With LAK, we obtain for the Vac_Sc^0 defect (site 1 of 2) in ordered Sc0.75Al0.25N (space group C2/m) (32 atoms per supercell, pure elements as reference) (remark: doubtful: it includes the strain energy of another functional's geometry) a defect formation enthalpy ΔH_f of 9.21 eV. Calculations on the Vac_O^0 defect (next to 1 Ge and 2 Si) in ordered Sn0.25Ge0.25Si0.5O2 (space group Cmmm) (24 atoms per supercell, pure elements as reference) with RPBE yield a defect formation enthalpy ΔH_f of 3.55 eV. With rVV10, we obtain for the Vac_Ge^0 defect (site 1 of 2) in Ge2SbGaTe5 (space group P3m1) (36 atoms per supercell, pure elements as reference) a defect formation enthalpy ΔH_f of 0.72 eV. Calculations on a neutral Zn vacancy in RbZn4As3 (space group P4/mmm) (32-atom cell, from the pure elements) with LDA (remark: doubtful: it includes the strain energy of another functional's geometry) yield a defect formation enthalpy ΔH_f of 0.95 eV. Calculations on the Vac_Co^0 defect (site 1 of 2) in Co3NiSi8 (space group Cmmm) (24 atoms per supercell, pure elements as reference) with LDA (remark: doubtful: it includes the strain energy of another functional's geometry) yield a defect formation enthalpy ΔH_f of 2.96 eV. Calculations on the Al_Ga^0 defect in In2Ga2Al3P7 (space group I-4m2) (28 atoms per supercell, pure elements as reference) with revPBE+D3(BJ) (remark: doubtful: it includes the strain energy of another functional's geometry) yield a defect formation enthalpy ΔH_f of -0.31 eV. Calculations on the Te_S^0 defect (next to 4 Zn) in BeZn2S2Te (space group Imm2) (30 atoms per supercell, pure elements as reference) with PBE yield a defect formation enthalpy ΔH_f of 1.02 eV. With LDA, we obtain for the Sn_Ge^0 defect (site 2 of 9) in ordered Sn0.25Ge0.75 (space group Cm) (24-atom supercell, Sn-rich conditions) a defect formation enthalpy ΔH_f of 0.11 eV. Calculations on the Cu_i^0 defect in ordered Mg0.5Zn0.5O (space group Cm) (32 atoms per supercell, pure elements as reference) with PBE yield a defect formation enthalpy ΔH_f of 3.65 eV. With PET-OMat-S (machine-learned potential), we obtain for the S_Ge^0 defect (next to 6 Se) in GeSSe (space group P-3m1) (54 atoms per supercell, pure elements as reference) (remark: doubtful: it includes the strain energy of another functional's geometry) a defect formation enthalpy ΔH_f of 1.27 eV. Calculations on a neutral Zn-on-La antisite in ZnLa2TiO6 (space group R-3) (30-atom cell, from the pure elements) with PBE yield a defect formation enthalpy ΔH_f of 7.67 eV. Calculations on the Te_i^0 defect in ordered CdS0.5Te0.5 (space group R3m) (28 atoms per supercell, pure elements as reference) with SevenNet-l3i5 (machine-learned potential) yield a defect formation enthalpy ΔH_f of 1.21 eV. With r²SCAN, we obtain for the N_i^0 defect in GeSiN2O (space group Cc) (30 atoms per supercell, pure elements as reference) (remark: doubtful: it includes the strain energy of another functional's geometry) a defect formation enthalpy ΔH_f of 3.77 eV. With rev-vdW-DF2, we obtain for the Mo_S^0 defect (site 2 of 2) in 3R-MoS2 (space group R3m) (36-atom supercell at -1% equibiaxial strain parallel to (0001), Mo-rich growth conditions) a defect formation enthalpy ΔH_f of 3.17 eV. Calculations on the Vac_Ta^0 defect in TaNbN (space group P31m) (27 atoms per supercell, pure elements as reference) with WC (remark: doubtful: it includes the strain energy of another functional's geometry) yield a defect formation enthalpy ΔH_f of 3.16 eV. With PBE, we obtain for the Ge_Si^0 defect (site 1 of 2) in ordered Ge0.5Si2.5N4 (space group I-4) (28 atoms per supercell, pure elements as reference) a defect formation enthalpy ΔH_f of 2.46 eV. With PBEsol+D3(BJ), we obtain for the Se_Hg^0 defect in CdHgBe3Se5 (space group Imm2) (50 atoms per supercell, pure elements as reference) (remark: doubtful: it includes the strain energy of another functional's geometry) a defect formation enthalpy ΔH_f of 1.33 eV. Calculations on a neutral N interstitial in InGa3N4 (space group P63mc) (48-atom cell, from the pure elements) with r²SCAN yield a defect formation enthalpy ΔH_f of 3.73 eV. Calculations on the Vac_Si^0 defect in pyrite-type SiAs2 (space group Pa-3) (24-atom supercell, As-rich conditions) with PET-OMat-S (machine-learned potential) yield a defect formation enthalpy ΔH_f of 1.67 eV. Calculations on the Si_Ge^0 defect (site 1 of 2) in Si2CGe (space group P3m1) (32 atoms per supercell, pure elements as reference) with PBEsol yield a defect formation enthalpy ΔH_f of -0.33 eV. Calculations on the Vac_Te^0 defect in ordered InTe0.5Se0.5 (space group P4/mmm) (32 atoms per supercell, pure elements as reference) with PBEsol (remark: doubtful: it includes the strain energy of another functional's geometry) yield a defect formation enthalpy ΔH_f of 1.26 eV. With LDA, we obtain for a neutral C interstitial in MnCoPt3Ni3 (space group P-4m2) (32-atom cell, from the pure elements) a defect formation enthalpy ΔH_f of 0.85 eV. With PBEsol, we obtain for the Vac_Ge^0 defect (site 1 of 2) in Ge-III (24 atoms per supercell, pure elements as reference) (remark: doubtful: it includes the strain energy of another functional's geometry) a defect formation enthalpy ΔH_f of 2.08 eV. Calculations on a neutral O interstitial in HfTa4C5 (space group C2/m) (30-atom cell, from the pure elements) with SevenNet-l3i5 (machine-learned potential) yield a defect formation enthalpy ΔH_f of 2.07 eV. Calculations on the Vac_O^0 defect (next to 1 Ga) in InGaZnO4 (space group R3m) ((0001) biaxial strain ε = +0.8% (indexed on the ordered crystal's axes), 28 atoms per cell, elemental reference states) with MACE-MPA-0 (machine-learned potential) yield a defect formation enthalpy ΔH_f of 4.58 eV. Calculations on the Ti_Ta^0 defect in TaWTiN3 (space group P3) (36 atoms per supercell, pure elements as reference) with PET-MAD-S 1.6 (machine-learned potential) yield a defect formation enthalpy ΔH_f of -0.96 eV. With SevenNet-0 (machine-learned potential), we obtain for the Hf_Zr^0 defect (site 1 of 2) in ordered Hf0.25Zr0.75O2 (space group Pmm2) (24 atoms per supercell, pure elements as reference) a defect formation enthalpy ΔH_f of -0.60 eV. Calculations on the Cu_i^0 defect in CaCN2 (space group R-3m) (52 atoms per supercell, pure elements as reference) with PBE (remark: doubtful: it includes the strain energy of another functional's geometry) yield a defect formation enthalpy ΔH_f of 3.77 eV. Calculations on the Va_C^0 defect (site 2 of 6) in Ti2Ta2NbVC6 (space group Amm2) (24 atoms per supercell, pure elements as reference) with PET-OMat-S (machine-learned potential) yield a defect formation enthalpy ΔH_f of 0.01 eV. Calculations on the Ta_Nb^0 defect in TaNb2CN2 (space group Immm) (30 atoms per supercell, pure elements as reference) with r²SCAN (remark: doubtful: the cells may differ in a second way, such as a distortion that only some of them made, so their differences needn't come from the stated change) yield a defect formation enthalpy ΔH_f of 0.02 eV. With PBE, we obtain for the Vac_C^0 defect (site 8 of 8) in TiSiC2 (space group P3m1) (48 atoms per supercell, pure elements as reference) a defect formation enthalpy ΔH_f of 1.19 eV. With r²SCAN+D3(BJ), we obtain for the Ga_Mg^0 defect in inverse spinel MgGa2O4 (space group Imma) (28 atoms per supercell, pure elements as reference) (remark: doubtful: it includes the strain energy of another functional's geometry) a defect formation enthalpy ΔH_f of 3.97 eV.